PbCdSSe (space group R3m) by MACE-MPA-0 (machine-learned potential) → min. optical phonon freq. at Γ (imag. as negative) 52.47 1/cm
EuSiCO (space group No. 156) by SevenNet-l3i5 (machine-learned potential) → min. optical phonon freq. at Γ (imag. as negative) -215.8 1/cm
L12 lanthanum tristannide (space group No. 221), +2.25% uniaxial deformation along [001] by LDA → min. optical phonon freq. at Γ (imag. as negative) 44.57 1/cm
tetragonal copper monoiodide, -1% uniaxial deformation along [110] by PBE+D3(BJ) → min. optical phonon freq. at Γ (imag. as negative) 18.35 1/cm
AlGa₂P₃ (space group No. 119), +1.5% (001) biaxial strain by GFN1-xTB (tight binding) → min. optical phonon freq. at Γ (imag. as negative) 88.11 1/cm
Ni₃Pt₃CoFe (space group No. 25) by PET-OMat-S (machine-learned potential) → min. optical phonon freq. at Γ (imag. as negative) 86.04 1/cm
GaAl2N3 (space group P3m1) by GGA-PBEsol → min. optical phonon freq. at Γ (imag. as negative) 145.4 1/cm, ε_∞ (isotropic average) 5.011
hcp copper, 6 GPa by GGA-PBEsol → min. optical phonon freq. at Γ (imag. as negative) 118.6 1/cm
K₃Sb₂Cl₉ (space group No. 150) by PET-OMAD-S (machine-learned potential) → min. optical phonon freq. at Γ (imag. as negative) -48.05 1/cm
ordered Ta₀.₆Nb₀.₄C (space group No. 166) by PET-OMat-S (machine-learned potential) → min. optical phonon freq. at Γ (imag. as negative) 77.81 1/cm
D03 triiron aluminide, 10 GPa by GGA-PBEsol → min. optical phonon freq. at Γ (imag. as negative) 240.5 1/cm
ordered AlP₀.₈As₀.₂ (space group No. 82), constrained to the Al₅P₄Sb lattice by PET-OMat-S (machine-learned potential) → min. optical phonon freq. at Γ (imag. as negative) 140.7 1/cm
ZrHfO4 (space group P21/c) by r²SCAN → min. optical phonon freq. at Γ (imag. as negative) 91.81 1/cm
Y₂ScLaO₆ (space group No. 146) by SevenNet-0+D3(BJ) (machine-learned potential) → min. optical phonon freq. at Γ (imag. as negative) 124.3 1/cm
TlBiSe2 (space group R-3m), +1% biaxial strain in the (0001) plane by GGA-PBEsol → min. optical phonon freq. at Γ (imag. as negative) 46.05 1/cm
Mo2C (space group Pbcn), at 7.5 GPa by CHGNet 0.3.0 (machine-learned potential) → min. optical phonon freq. at Γ (imag. as negative) 83.28 1/cm